Compound & Symmetry & System & Method & Remark & Result \\
\hline
single N$_{2}$ molecule in an interstitial position in amorphous In$_{2}$O$_{3}$ & - & total charge 0, nitrogen present as molecular N$_{2}$, not bound to any metal atom & r2SCAN & a learned potential made the glass & N-N bond length 1.094 Å; highest harmonic wavenumber of the defect's atoms, with the host held 2380 cm-1; mean Bader charge of that N -0.07 e \\
slab model of the monoclinic Hf$_{0.5}$Zr$_{0.5}$O$_{2}$ (100) surface (P21/c, free-standing, 3 cation layers) & - & layered order with Hf and Zr each on every other plane, no surface passivation & one-shot HSE06 on r2SCAN+rVV10 orbitals and geometries & this method missed its lab check; it may have no barrier to the lower form; only metastable; the k-mesh can miss a band edge & ionisation energy (from the bulk band edge, face with the higher vacuum level) 8.72 eV; ionisation energy (from the bulk band edge, face with the lower vacuum level) 7.56 eV \\
one Rh atom on free-standing monolayer 1T-PtS2 with two S vacancies, one in each face and as close as they can be & - & where it lands & r2SCAN+rVV10 & this method missed its lab check & distance from the sheet's mid-plane 1.48 Å \\
(111)-oriented SrTiO$_{3}$/SrZrO$_{3}$ perovskite superlattice & - & 2 and 2 cation planes in turn, stress-free, space group Pc, pseudocubic axes a ≤ b ≤ c & PBEsol on r2SCAN+rVV10 geometries & not checked against measurements & mean Born effective charge of Sr along a 2.48 e; mean Born effective charge of Sr along b 2.53 e; mean Born effective charge of Sr along c 2.53 e; mean Born effective charge of Ti along a 6.67 e; mean Born effective charge of Ti along b 6.67 e; mean Born effective charge of Ti along c 6.67 e \\
interstitial O in a heterostructure of amorphous HfO$_{2}$ between Ti$_{3}$AlC(001) electrodes & - & electrode side of interface 1, 4.0 Å from the interface, 7.2×10¹³ /cm² & HSE06 & one site in one model; run without spin & Bader charge of the O atom -1.67 e \\
GaN(0001) with H$_{2}$O on one quarter of the topmost Ga atoms and OH on all the others & - & band of the O-H stretch of hydrogen-bonded OH2 bonded to Ga (the 2nd highest in wavenumber of 5 such; one mode per cell), cell area 1.0 nm² & PBEsol & the slab has an unscreened polarization field & mean length of the stretching bonds 1.024 Å \\
ZnGaInO$_{4}$ & P2/m & nitrogen–aluminum defect pair (N$_{O}$–Al$_{Ga}$), Ga/Zn row ordering, +2 charge state, spin-1/2, at the oxygen site with 2 Ga and 2 Zn neighbors at 1.99 Å on average, near-Cs symmetry & PBEsol on HSE06 geometries & - & net spin on all the Al atoms 0.00 electrons; net spin on all the Ga atoms 0.00 electrons; net spin on all the In atoms 0.00 electrons; net spin on all the N atoms 0.46 electrons; net spin on all the O atoms 0.45 electrons; net spin on all the Zn atoms 0.10 electrons \\
wurtzite Al$_{0.67}$Sc$_{0.33}$N with 8.33% B on the cation sublattice & - & (0001) film, +1% epitaxial strain, one Al$_{28}$Sc$_{16}$B$_{4}$N$_{48}$ SQS supercell & r2SCAN+rVV10 & - & density 3.355 g/cm³; effective polar phonon frequency (perpendicular to c) 597 cm-1; effective polar phonon frequency (along c) 416 cm-1 \\
α-cristobalite SiO$_{2}$(101) surface with 4.9 single silanol groups/nm² & - & reaction O-SiHMe2* + H → O-SiHMe(CH2)* + H2 (hydrogen abstraction by a radical; following O-H* + SiH2Me2 → O-SiHMe2* + H2; the grafted Si is bonded to one O of the surface), 1.63 nm² supercell & r2SCAN+rVV10 & not checked against measurements; no other adsorption site was searched & adsorption energy before reaction (negative if bound) -0.08 eV \\
a shorted capacitor of wurtzite GaN (0001) between RhAl(110) electrodes & - & 8 cation planes thick, CsCl-type RhAl strained to fit the film, abrupt single-domain model & PBEsol with a finer k-mesh on r2SCAN+rVV10 geometries & the same calculation in HSE06 missed its lab check; the electrode is strained by up to 7.4%; in GaN, electron barriers came out too high and hole barriers too low & electron barrier (interface that the polarization points away from) 0.42 eV; electron barrier (interface that the polarization points toward) 1.11 eV; hole barrier (interface that the polarization points away from) 1.48 eV; hole barrier (interface that the polarization points toward) 0.79 eV \\
a free-standing (-111) film of 5 cation layers cut from monoclinic (P21/c) ZrO2 & - & with 4 × (O replaced by NH) on each face per 44 Å² cell & r2SCAN+rVV10 & not checked against measurements & mean cation Bader charge in cation layer 1 (counted from the surface, mean of both faces) 2.55 e; mean cation Bader charge in cation layer 2 (counted from the surface, mean of both faces) 2.67 e; mean cation Bader charge in cation layer 3 (counted from the surface, mean of both faces) 2.67 e \\
polar orthorhombic (Pca21) ZrO2 with Ge on 6.25% of the cation sites and uncompensated vacancies on 3.12% of the O sites & - & stress-free, one quasi-random Zr30Ge2O62 cell, uniform polarization reversal with the polar and spacer layers swapping roles & r2SCAN+rVV10 & not checked against measurements & switching barrier 47.5 meV per formula unit; energy of the reversed state relative to the start, with the dopants left in place 36.6 meV per formula unit; spontaneous polarization (half the charge switched along c) 42.6 μC/cm² \\
InAl7N8 & Cm & Sb on In's site, an ordered alloy & HSE06 & - & highest stable charge 2 e \\
gas-phase reaction HfCl3(NEtMe) → HfCl2(NEtMe) + Cl & - & - & r2SCAN-D4//PBE0-D3(BJ) & not checked against measurements & bond dissociation enthalpy at 298 K 512.8 kJ/mol \\
gas-phase reaction Ru(acac)3 → Ru(acac)2 + acac & - & acac: acetylacetonate & ωB97M-V//PBE0-D3(BJ) & not checked against measurements & reaction enthalpy at 298 K 312.3 kJ/mol \\
β-Si$_{3}$N$_{4}$ & - & arsenic-for-nitrogen substitution, ground-state structure at each charge state q & r2SCAN & not checked against measurements & relaxation volume (charge +2, Fermi level at the valence band top) 15.3 Å³; relaxation volume (charge +2, Fermi level at the conduction band bottom) 19.9 Å³; slope of the formation energy with tensile biaxial strain in the (001) plane (charge +2, Fermi level at the valence band top) -677 meV/%; slope of the formation energy with tensile strain under uniaxial stress along [100] (charge +2, Fermi level at the valence band top) -196 meV/% \\
perovskite SrTiO3 with 1 La for Sr and 1 Na for Sr in 8 formula units & - & lowest arrangement found, stress-free, space group C2, pseudocubic axes a ≤ b ≤ c, single domain at 0 K and fixed strain & r2SCAN+rVV10 with PBEsol's Born charges and ε∞ & this method missed its lab check; a very soft mode makes the permittivity uncertain along one axis; functionals disagree over twofold along one direction; functionals disagree on whether it's polar; the cell is polar, so this may be a frozen ferroelectric's response; omits the quantum motion that keeps real SrTiO3 non-polar & lowest principal static permittivity 730; middle principal static permittivity 770; highest principal static permittivity 990 \\
additional potassium atom in an amorphous Si-rich SiN:H matrix with 13 atomic percent hydrogen & - & midgap Fermi level & PBEsol on r2SCAN geometries & not checked against measurements; the glass is a bond-switching model & most stable charge state 1 e \\
monoclinic HfO2 & P21/c & As on O's site, on the O site with 3 Hf neighbours at a mean 2.08 Å, net spin 0 μB at charge +5 and 1 μB at charge +4, in a metastable form at charge +4 & DD-r2SCAN & it has rearranged away from the named sites; one charge is never the lowest (negative U); the host also self-traps holes; such values missed their lab check & emission width at 0 K (hole capture at charge +4) 0.48 eV \\
Ge-I & - & substitutional silver impurity, total magnetic moment 2 μB for q = -1 and 1 μB for q = -2 & r2SCAN & the spin is unsure & mass-weighted displacement ΔQ between the charge states (-1/-2) 1.96 amu^½ Å; largest displacement of an atom between the charge states (-1/-2) 0.07 Å \\
the reaction cyclo[C(CH2CH3)(SiH2)CHCHCHCH]* → cyclo[C(CH2CH3)(SiH)CHCHCHCH]* + H* on Ni-terminated δ-Ni2Si(100) (axes b < a < c) & - & - & optB88-vdW//rev-vdW-DF2 & not checked against measurements & reaction energy (each species adsorbed separately) 0.09 eV \\
HfO$_{2}$ (polar orthorhombic, No. 29) doped with In and Nb on 3.12% and 3.12% of the cation sites respectively & - & stress-free cell, one SQS of composition Hf$_{30}$InNbO$_{64}$, uniform +P to -P reversal, polar ↔ spacer layers & r2SCAN+rVV10 & - & mean travel of the anions relative to the cations 0.570 Å; effective charge of an anion over its travel -1.95 e \\
gas-phase reaction BMe2(OiPr) → BMe(OiPr) + Me & - & - & a collision-limit estimate on CCSD(T)//PBE0-D3(BJ) & not checked against measurements & log10 of an upper bound on the high-pressure rate constant in s⁻¹ (200 °C) -28.0; log10 of an upper bound on the high-pressure rate constant in s⁻¹ (300 °C) -19.9; log10 of an upper bound on the high-pressure rate constant in s⁻¹ (400 °C) -14.2 \\
W & Im$\bar{3}$m & isolated [100] nanowire with a diameter of 0.44 nm, made, 3 atoms/cell & PBEsol on rescaled r2SCAN geometries & this method missed its lab check on elements' work functions & work function 4.07 eV \\